First-principles data

compound & symmetry & method & result \\
\hline
Ca$_2$Pd$_5$Zn$_{12}$ & R$\bar{3}$m & DFT (r2SCAN) & electronic density of states at the Fermi level N(E$_F$) 0.37 per eV per atom \\
AuAlSe$_2$ & Ibam & r2SCAN+rVV10 & bulk elastic modulus 28 GPa \\
YScAgIn & F$\bar{4}$3m & DFT (r2SCAN) & plasma frequency ω$_p$ 2.97 eV; rms electron group velocity at E$_F$ 3.57 ×10⁵ m/s; resistivity–mean free path product (ρλ) 20.6 ×10⁻¹⁶ Ω m² \\
CaLa$_2$S$_2$F$_4$ & I4/mmm & DFT (r2SCAN) & elastic stiffness constant C$_{11}$ 163 GPa; elastic stiffness constant C$_{12}$ 64.9 GPa; elastic stiffness constant C$_{13}$ 64.0 GPa; elastic stiffness constant C$_{33}$ 144 GPa; elastic stiffness constant C$_{44}$ 43.4 GPa; elastic stiffness constant C$_{66}$ 62.0 GPa \\
Ta$_2$Te$_3$ & P2$_1$/m & r2SCAN+rVV10 & real part ε$_1$ of the complex permittivity for 633 nm light 6.9; ε″(633 nm) 10 \\
(C$_4$H$_8$N$_{10}$)Cl$_2$·2H$_2$O & P$\bar{1}$ & r2SCAN+rVV10 & ratio of bulk to shear moduli (K/G) 2.05; speed of longitudinal sound waves 4.27 km s⁻¹; speed of sound (transverse waves) 2.32 km s⁻¹; average sound speed v$_{avg}$ 2.59 km s⁻¹; θ$_D$ 362 K; κ$_{ph}$,min 1.1 W/(m·K) \\
Tl$_2$Ag$_2$F$_7$ & Cmmm & DFT (r2SCAN) & CIELAB lightness 37; a* value 5; CIE b* 17; chroma in the CIE L*a*b* colour space 18 \\
Sr$_2$ZnNi$_2$(PO$_4$)$_4$ & P1 & r2SCAN+U shifted to the HSE06 gap & refractive index in the long-wavelength limit 2.07; ε$_{inf}$ 4.30; n at 589 nm 1.63; birefringence Δn at long wavelengths 0.380; birefringence value (Δn) at λ = 589 nm 0.395; optical absorption edge at 1 μm⁻¹ (direct transitions only) 1.45 eV \\
Y4Fe4Co12B3C & P-6m2 & DFT (r2SCAN) & largest sphere-integrated spin magnetic moment 2.96 μB; mean spin-splitting energy over the uppermost 1 eV of the occupied bands 0.005 eV; mean spin splitting ⟨ΔE$_s$⟩ of the empty bands (lowest 1 eV) 0.004 eV; maximum spin polarisation of the current 0.0 %; E(best non-AM order) − E(best AM order) 3.1 meV per magnetic atom \\
Au$_2$Zn & P6$_3$/mmc & DFT (r2SCAN) & reflectance at a wavelength of 450 nm 55 %; reflectance at a wavelength of 550 nm 74 %; reflectance at a wavelength of 633 nm 82 %; reflectance at a wavelength of 650 nm 81 % \\
C$_{38}$H$_{30}$N$_2$O$_2$ & P$\bar{1}$ & r2SCAN + SOC & valence-band spin splitting 0.00 meV; VB spin-splitting coefficient α 0.00 eV Å; conduction-band spin splitting 0.00 meV; CB spin-splitting coefficient α 0.00 eV Å \\
PbSnTe$_2$ & P4/mmm & hybrid DFT (HSE06) & calculated band gap 0.28 eV \\